Calculated properties

- P substituting for Ni at the coincidence interface of Pnma NiSi(010) with Ta-terminated WC-type TaN(0001), one solute atom per 1.42 nm², matched at 5:19 surface cells, rotated by 7.4°, TaN strained by 3.5% and -3%: RPBE (remark: not checked against measurements; an idealized interface, with no sites tried inside the TaN) segregation energy from a substitutional site in bulk NiSi (negative if bound) (most stable site) -2.30 eV
- Mo substituting for Ni at the (101) twin boundary in MnP-type NiSi, substituting on the most compressed Ni site, one solute atom per 1.01 nm²: DFT-r2SCAN (remark: not checked against measurements) segregation energy from a substitutional site in bulk NiSi (negative if bound) 0.84 eV
- substitutional P on an Ni site at the coincidence interface between Pnma NiSi(010) and bilayer graphene, one solute atom in 1.13 nm², cells matched 4:21 at the surfaces, in-plane twist 12.6°, graphene strains 2.4% and 1%: rev-vdW-DF2 (remark: not checked against measurements; an idealized interface, with no sites tried inside the graphene) segregation energy from a substitutional site in bulk NiSi (negative if bound) (most stable site) -2.85 eV